First-principles data

r2SCAN meta-GGA predicts that the (110) surface of ScAlSF4 (P4/mmm) has a surface energy of 0.75 J/m².
r2SCAN+rVV10 predicts that Ta5SbSe3 (Cm) has a shear modulus of 70 GPa and a Young's modulus of 179 GPa.
r2SCAN meta-GGA predicts that Nb3Cr3N (No. 227) has a shear modulus of 119 GPa and a Young's modulus of 301 GPa.
r2SCAN meta-GGA gives Ti2AgO (No. 164) a bulk modulus of 153 GPa.
r2SCAN meta-GGA gives GaO (gallium monoxide) (No. 61) a volume of 14.4 Å³ per atom.
RPA, on RPBE's structures gives Ti2CO(10-14) surface (No. 166) (sites: 1) an adsorption energy of H in the RPA of 0.05 eV.
r2SCAN meta-GGA gives ZrPd16Au8Zn11Al12 (No. 164) (slab: large) an adsorption energy of H by r2SCAN of -0.21 eV, an adsorption energy of N by r2SCAN of -0.90 eV and an adsorption energy of H less that of N by r2SCAN of 0.70 eV.
r2SCAN meta-GGA gives cubic perovskite ThTaN3 a density of 11.42 g/cm³, an energy above competing phases of 227 meV/atom and a cohesive energy of 7.14 eV/atom.